r²SCAN+rVV10//rev-vdW-DF2 gives CHNH(a) → CH(a) + NH(a) on the cobalt (0001) surface (remark: the same calculation in rev-vdW-DF2 missed its lab check; the saddle has no imaginary mode on a rigid slab) an activation barrier from the adsorbed reactant of 1.03 eV.